DFT results

## Hf₀.₅Zr₀.₅O₂, tetragonal, S.G. P42/nmc, 37.5% of cation sites occupied by Ti, stress-free, one quasi-random Ti12Hf10Zr10O64 cell
r2SCAN+rVV10 results
remark: not checked against measurements; the tetragonal cell is distorted, and is tetragonal only on average
short lattice constant of the pseudocubic cell: 4.949 Å
length of the middle pseudocubic axis: 4.995 Å
longest pseudocubic lattice parameter: 5.248 Å

## SiH₂N(CH₃)₂_ad → SiHN(CH₃)₂_ad + H_ad on PtSi (011) (Si-terminated, axes b < a < c)
harmonic transition-state theory on optB88-vdW//rev-vdW-DF2 results
remark: the same calculation in rev-vdW-DF2 missed its lab check on barriers
log10 of the forward rate constant in s⁻¹ at 200 °C: 3.0
log10 of the forward rate constant in s⁻¹ at 300 °C: 4.8
log10 of the forward rate constant in s⁻¹ at 400 °C: 6.0
lg(k_rev/s⁻¹) at 300 °C, site-normalised, unit coverages: 2.5

## aqueous Ge-O scission with OH⁻ as the etching species (Ge(OH)₂F-OGe(OH)₃ cluster for GeO₂), 3 further explicit waters, etchant at 1 mol/L, associative path
LC-ωPBE-D3(BJ)/SMD//B3LYP-D4 results
remark: this method missed its lab check
relative Gibbs energy of the pre-reactive complex (25 °C, separated reactants as zero): -25.7 kJ/mol
ΔG_TS1 referenced to the separate reactants (Ge–O bond making and H transfer, T = 25 °C): -8.0 kJ/mol
Gibbs free energy change for forming the intermediate adduct from the separated reactants at 25 °C: -61.2 kJ/mol
Gibbs free energy of TS2 (Ge–O bond cleavage) relative to the separated reactants at 25 °C: -3.0 kJ/mol
ΔG(separated reactants → product complex) at 25 °C: -58.0 kJ/mol

## an isolated pair of neutral O and Ir atoms, lowest electronic state found, spin-unrestricted
scalar-relativistic LDA results
remark: unlike r2SCAN's
difference between the numbers of majority- and minority-spin electrons at 0.6 Å: 1

## gas-phase reaction Ti(iPr)(NMe2)3 → TiH(NMe2)3 + propene
CCSD(T)//PBE0-D3(BJ) results
remark: not checked against measurements
one-step enthalpic barrier at 298 K: 144.9 kJ/mol

## amorphous InGaZnO₄ quenched at 3 K/ps, O atom (bonded to 2 In and 1 Ga; 3.04 Å from the defect) at an O vacancy (charge 0; the missing O was bonded to 3 In and 1 Zn; nearest metals Zn at 1.7 Å, In at 1.8 Å, In at 2.6 Å, In at 3.1 Å and In at 3.3 Å)
LAK on r2SCAN geometries results
remark: such values missed their lab check; a learned potential made the glass
¹⁷O NMR quadrupolar coupling parameter C_Q: 5.59 MHz

## amorphous SiO₂ with 4.1 OH/nm², reaction WF6 → WF5* + F* (opening one of the surface's Si-O bonds), 1.45 nm² cell
optB88-vdW//r2SCAN+rVV10 results
remark: not checked against measurements; one patch of a glass that a learned potential made; the slab has a lower form
reaction energy with the products still adsorbed, referenced to the separated reactants: -1.04 eV

## interstitial H in amorphous In-Ga-Zn oxide (In:Ga:Zn = 2:1:1), mean over sites
HSE06 (relaxed in HSE06) results
remark: a learned potential made the glass; not checked against measurements; some of its traps are shallow in r2SCAN, and may ionise in a larger cell
formation energy difference ΔE_f (OH adjacent to two trapped electrons − hydride, q = -1): -0.49 eV